Calculated properties

(110) elpasolite K2NaCrF6 surface, 8.8 Å film; DFT-PBEsol; magnetic moment per atom: 0.30 Bohr magnetons per atom